[r2SCAN with HSE06's shift] aluminum calcium silicon oxide glass (Ca/(Al+Ca+Si) = 0.4, Si/(Al+Ca+Si) = 0.13) (remark: a learned potential made the glass): calculated Tauc bandgap E_g = 5.53 eV, index of refraction at 633 nm = 1.673
[r2SCAN with HSE06's shift] amorphous Si76B16Zr8 oxynitride with 10% N (remark: a learned potential made the glass): calculated Tauc bandgap E_g = 5.61 eV, index of refraction at 633 nm = 1.562
[r2SCAN with HSE06's shift] silicon calcium oxide glass (Ca/(Si+Ca) = 0.47) (remark: a learned potential made the glass): calculated Tauc bandgap E_g = 6.40 eV, index of refraction at 633 nm = 1.632
[r2SCAN with HSE06's shift] SiSrON glass (27.3 at.% Si, 12.9 at.% Sr, 44.2 at.% O and 15.5 at.% N) (remark: a learned potential made the glass): calculated Tauc bandgap E_g = 5.09 eV, index of refraction at 633 nm = 1.704
[r2SCAN with HSE06's shift] amorphous Si62B38 oxynitride with 41% N (remark: a learned potential made the glass): calculated Tauc bandgap E_g = 5.00 eV, index of refraction at 633 nm = 1.674
[r2SCAN with HSE06's shift] tin indium zirconium oxide glass (In/(Sn+In+Zr) = 0.24, Zr/(Sn+In+Zr) = 0.14) (remark: a learned potential made the glass): calculated Tauc bandgap E_g = 2.68 eV, index of refraction at 633 nm = 2.084
[r2SCAN with HSE06's shift] amorphous Ge14Te71Se15 (remark: a learned potential made the glass; this method failed a lab check: Tauc gap, between like materials): calculated Tauc bandgap E_g = 0.705 eV
[r2SCAN with HSE06's shift] HfAlON glass (28.6 at.% Hf, 10.6 at.% Al, 36.5 at.% O and 24.3 at.% N) (remark: a learned potential made the glass): calculated Tauc bandgap E_g = 3.64 eV, index of refraction at 633 nm = 2.283
[r2SCAN with HSE06's shift] hafnium zirconium lanthanum oxide glass (Zr/(Hf+Zr+La) = 0.25, La/(Hf+Zr+La) = 0.12) (remark: a learned potential made the glass): calculated Tauc bandgap E_g = 5.35 eV, index of refraction at 633 nm = 2.090
[r2SCAN with HSE06's shift] hafnium zirconium yttrium silicon oxide glass (Zr/(Hf+Zr+Y+Si) = 0.27, Y/(Hf+Zr+Y+Si) = 0.1, Si/(Hf+Zr+Y+Si) = 0.09) (remark: a learned potential made the glass): calculated Tauc bandgap E_g = 5.30 eV, index of refraction at 633 nm = 2.066
[r2SCAN with HSE06's shift] S-Si glass (23 at.% Si, balance S) (remark: a learned potential made the glass; this method failed a lab check: Tauc gap, between like materials): calculated Tauc bandgap E_g = 3.02 eV
[r2SCAN with HSE06's shift] amorphous As8Se87S5 (remark: a learned potential made the glass; this method failed a lab check: Tauc gap, between like materials): calculated Tauc bandgap E_g = 1.55 eV
[r2SCAN with HSE06's shift] zirconium barium titanium oxide glass (Ba/(Zr+Ba+Ti) = 0.28, Ti/(Zr+Ba+Ti) = 0.21) (remark: a learned potential made the glass): calculated Tauc bandgap E_g = 4.67 eV, index of refraction at 633 nm = 2.064
[r2SCAN with HSE06's shift] amorphous Hf85Mg10La5 oxide (remark: a learned potential made the glass): calculated Tauc bandgap E_g = 5.42 eV, index of refraction at 633 nm = 2.074
[r2SCAN with HSE06's shift] aluminum barium oxide glass (Ba/(Al+Ba) = 0.25) (remark: a learned potential made the glass): calculated Tauc bandgap E_g = 5.54 eV, index of refraction at 633 nm = 1.693
[r2SCAN with HSE06's shift] aluminum germanium silicon boron oxide glass (Ge/(Al+Ge+Si+B) = 0.14, Si/(Al+Ge+Si+B) = 0.09, B/(Al+Ge+Si+B) = 0.08) (remark: a learned potential made the glass): calculated Tauc bandgap E_g = 5.13 eV, index of refraction at 633 nm = 1.677
[r2SCAN with HSE06's shift] SiYAlON glass (25.6 at.% Si, 7.1 at.% Y, 4.5 at.% Al, 51.5 at.% O and 11.3 at.% N) (remark: a learned potential made the glass): calculated Tauc bandgap E_g = 5.51 eV, index of refraction at 633 nm = 1.711
[r2SCAN with HSE06's shift] tantalum aluminum tungsten oxide glass (Al/(Ta+Al+W) = 0.21, W/(Ta+Al+W) = 0.06) (remark: a learned potential made the glass): calculated Tauc bandgap E_g = 4.53 eV, index of refraction at 633 nm = 2.008
[r2SCAN with HSE06's shift] HfYON glass (20.6 at.% Hf, 20.6 at.% Y, 31.7 at.% O and 27 at.% N) (remark: a learned potential made the glass): calculated Tauc bandgap E_g = 3.19 eV, index of refraction at 633 nm = 2.354
[r2SCAN with HSE06's shift] amorphous Si89Al11 oxynitride with 51% N (remark: a learned potential made the glass): calculated Tauc bandgap E_g = 5.21 eV, index of refraction at 633 nm = 1.804
[r2SCAN with HSE06's shift] hafnium aluminum zirconium silicon oxide glass (Al/(Hf+Al+Zr+Si) = 0.2, Zr/(Hf+Al+Zr+Si) = 0.14, Si/(Hf+Al+Zr+Si) = 0.06) (remark: a learned potential made the glass): calculated Tauc bandgap E_g = 5.47 eV, index of refraction at 633 nm = 2.006
[r2SCAN with HSE06's shift] SiAlON glass (21.9 at.% Si, 19.4 at.% Al, 29.9 at.% O and 28.7 at.% N) (remark: a learned potential made the glass): calculated Tauc bandgap E_g = 5.08 eV, index of refraction at 633 nm = 1.814
[r2SCAN with HSE06's shift] indium zinc zirconium tungsten oxide glass (Zn/(In+Zn+Zr+W) = 0.25, Zr/(In+Zn+Zr+W) = 0.13, W/(In+Zn+Zr+W) = 0.1) (remark: a learned potential made the glass): calculated Tauc bandgap E_g = 3.31 eV, index of refraction at 633 nm = 2.098
[r2SCAN with HSE06's shift] silicon aluminum titanium oxide glass (Al/(Si+Al+Ti) = 0.23, Ti/(Si+Al+Ti) = 0.2) (remark: a learned potential made the glass): calculated Tauc bandgap E_g = 4.56 eV, index of refraction at 633 nm = 1.649
[r2SCAN with HSE06's shift] SiON glass (36.8 at.% Si, 42.3 at.% O and 20.9 at.% N) (remark: a learned potential made the glass): calculated Tauc bandgap E_g = 5.16 eV, index of refraction at 633 nm = 1.636
[r2SCAN with HSE06's shift] amorphous Si63Ca37 oxide (remark: a learned potential made the glass): calculated Tauc bandgap E_g = 6.54 eV, index of refraction at 633 nm = 1.599
[r2SCAN with HSE06's shift] amorphous Sb42Ge13Te34Se11 (remark: a learned potential made the glass; this method failed a lab check: Tauc gap, between like materials): calculated Tauc bandgap E_g = 0.479 eV
[r2SCAN with HSE06's shift] hafnium niobium oxide glass (Nb/(Hf+Nb) = 0.5) (remark: a learned potential made the glass): calculated Tauc bandgap E_g = 4.20 eV, index of refraction at 633 nm = 2.123
[r2SCAN with HSE06's shift] Ge-S-Te glass (35 at.% S and 15 at.% Te, balance Ge) (remark: a learned potential made the glass; this method failed a lab check: Tauc gap, between like materials): calculated Tauc bandgap E_g = 0.832 eV
[r2SCAN with HSE06's shift] titanium aluminum hafnium oxide glass (Al/(Ti+Al+Hf) = 0.34, Hf/(Ti+Al+Hf) = 0.3) (remark: a learned potential made the glass): calculated Tauc bandgap E_g = 4.33 eV, index of refraction at 633 nm = 2.069
[r2SCAN with HSE06's shift] Te-In-Ga glass (18 at.% In and 8 at.% Ga, balance Te) (remark: a learned potential made the glass; this method failed a lab check: Tauc gap, between like materials): calculated Tauc bandgap E_g = 0.803 eV
[r2SCAN with HSE06's shift] amorphous Si43Sb20Se31Te6 (remark: a learned potential made the glass; this method failed a lab check: Tauc gap, between like materials): calculated Tauc bandgap E_g = 0.979 eV